DFT results

With ωB97M-V/SMD//B3LYP-D4, we obtain for the aqueous cleavage of the Si-Si bond of SiF3-SiH2SiH3 (a cluster model of silicon) by F⁻ (3 further explicit waters, etchant at 1 mol/L, associative path) (remark: this method missed its lab check; no saddle was found, so a constrained structure stands in for it) an electronic energy of transition state 1 (silicon–fluorine bond formation) referenced to the infinitely separated reactants of -36.4 kJ/mol.

Calculations on the gas-phase formation of Ni(OH)<sub>2</sub> and HCl from Ni(OH)Cl and H<sub>2</sub>O by protonolysis with PW6B95-D3(BJ)//ωB97X-D3(BJ) (remark: the same calculation in ωB97M-V missed its lab check on transition metals' reaction enthalpies) yield an enthalpy change of the reaction at 298 K of 74.7 kJ/mol.

With HISS, we obtain for O-deficient site (V_O) with added N close to the a-Hf<sub>0.5</sub>Zr<sub>0.5</sub>O<sub>2</sub>/a-SiO<sub>2</sub> interface (1.2 Å into the amorphous Hf0.5Zr0.5O2 from interface 1) (remark: one site in one model; not checked against measurements) a dissociation energy for release of a free N atom, defect charge q = 0 in both initial and final states of 6.00 eV and an energy released on binding a free N atom, with the Fermi level at the conduction-band minimum of amorphous Hf<sub>0.5</sub>Zr<sub>0.5</sub>O<sub>2</sub> of 9.44 eV.

Calculations on a surface Ni atom (bonded to 5 Si, and to Ta of the adsorbate; 0.2 Å below the adsorbate-free surface's top heavy atom) beside intact adsorbed TaF5 on NiSi(010) (clean surface, Pnma indexing, b = shortest axis) (coverage 0.89 per nm²) with r2SCAN ΔSCF on r2SCAN+rVV10 geometries (remark: its lab check passed, but had no case like this; the thin slab distorts; the surface is metastable, as it has a lower form; partly dissociated, with a bond stretched by over 18%; at best metastable, as a reacted form is lower) yield a Ni 2p3/2 binding energy shift relative to the substrate peak of 0.18 eV, a ΔBE_initial(Ni 2p3/2) vs. substrate peak of 0.14 eV and a final-state term of ΔE<sub>B</sub>(Ni 2p3/2) relative to the substrate peak of 0.04 eV.

With r2SCAN ΔSCF on r2SCAN+rVV10 geometries, we obtain for a surface W atom (bonded to 10 W, and to Si of the adsorbate; level with the adsorbate-free surface's top heavy atom) beside reacted Si(nPr)(OMe)3 (split into C5H13O2Si (on W) and CH3O (on W)) on uncovered (110) face of tungsten (coverage 0.67 per nm²) (remark: its lab check passed, but had no case like this; other products may be lower) a W 4f7/2 BE (vs. E<sub>F</sub>, one-point calibration to experiment) of 30.87 eV, a W 4f7/2 binding energy shift relative to the substrate peak of -0.52 eV, a ΔBE_initial(W 4f7/2) vs. substrate peak of -0.42 eV and a final-state term of ΔE<sub>B</sub>(W 4f7/2) relative to the substrate peak of -0.10 eV.

Calculations on an In atom (with a share of the trapped electrons; neighbours O at 2.12, 2.22, 2.29 and 2.38 Å; nearest metal Zn at 2.84 Å; 1.95 Å from the defect) at an O vacancy with one H 3.6 Å away (charge -1; as H on metal; the missing O was bonded to 1 In and 3 Zn; the metals nearest to the vacant site are In at 2.0 Å, Zn at 2.1 Å, In at 2.4 Å, In at 2.6 Å and Zn at 3.1 Å) in amorphous In-Zn oxide (In:Zn = 1:1) with HSE06 on r2SCAN geometries (remark: such values missed their lab check, which had only other elements; a learned potential made the glass; it may ionize in a larger cell; metals trap two of the electrons, and in HSE06 such forms are almost never as stable as charge +1) yield a ¹¹⁵In nuclear quadrupole coupling constant (C_Q) of -252 MHz and a quadrupolar asymmetry parameter η<sub>Q</sub> of 0.43.

Calculations on an extra Ni atom in amorphous Al3O3N (charge +1, mean over cells) with r2SCAN+rVV10 on r2SCAN geometries (remark: not checked against measurements; a learned potential made the glass; a lower path may be missing; the glass settles at the lowest site, which raises the barrier) yield an E<sub>m</sub> for migration 10 Å away from the lowest-energy site of 2.00 eV.

Calculations on a Si monovacancy near the interface between HfO<sub>2</sub> and Si(001) (1.7 Å into the Si from interface 1, the upper (001) face of Si against HfO2, at a site bonded to 4 Si) with HSE06 (remark: one site in one model; one charge is only metastable; the defect moves or rebonds away from this site; includes a wider rearrangement of the stack; the carrier is trapped on other atoms nearby; this method missed its lab check) yield a -1/-2 trap level above the silicon valence band edge of 1.26 eV, a thermodynamic transition level (-1/-2), energy below the conduction band minimum of Si of -0.14 eV and a trap depth below the conduction band of amorphous HfO<sub>2</sub>, -1/-2 transition of 2.10 eV.